Simulation summary

Crystal & Symmetry & Functional & Result \\
\hline
Ir6Mg5Ti & Immm & r2SCAN & DOS(EF) (with SOC) 0.40 per eV per atom; spin-orbit-corrected cohesive energy E_coh 4.79 eV atom⁻¹ \\
NdSbTe & P4/nmm & r2SCAN+rVV10 & interband imaginary permittivity ε″ at 0.5 eV 7.1; interband imaginary permittivity ε″ at 0.75 eV 8.9; interband imaginary permittivity ε″ at 1 eV 11; interband imaginary permittivity ε″ at 1.25 eV 15; interband imaginary permittivity ε″ at 1.5 eV 7.8; interband imaginary permittivity ε″ at 2 eV 5.5 \\
O48Ru15Sr16 & P-1 & r2SCAN & strontium 4d density of states at the Fermi energy per eV per strontium atom 0.017; ruthenium 4d density of states at the Fermi energy per eV per ruthenium atom 0.62; oxygen 2p density of states at the Fermi energy per eV per oxygen atom 0.096 \\
CaSb4Sr5 & C2/m & HSE06 & theoretical bandgap energy 0.5 eV \\
InCrF5 & Immm & r2SCAN+U & convex hull distance ΔE_hull 133 meV per atom; crystallographic density Dx 4.09 g/cm³ \\
CaPd2Cu3 & P6/mmm & r2SCAN & ΔEf -0.3 eV atom⁻¹ \\
Gd3P4Pd7 & C2/m & r2SCAN & dNN(Pd–P) 2.44 Å; dNN(Gd–P) 2.94 Å \\
AsF6KRb2 & Fm-3m & r2SCAN shifted to the HSE06 gap & photon energy hν at the 10 per micron onset of direct absorption 5.97 eV; absorption coefficient at 589 nm from direct transitions 0.00 per μm; limiting efficiency of a 0.5-micrometre-thick solar cell based on the direct absorption spectrum 0.0 % \\